{"compound": "InGa2N3", "space_group": "P3m1", "method": "r2SCAN", "Debye characteristic temperature from elastic data [K]": 509.0}
{"compound": "HfMoN2", "space_group": "P-3m1", "method": "PBE", "Debye characteristic temperature from elastic data [K]": 607.3}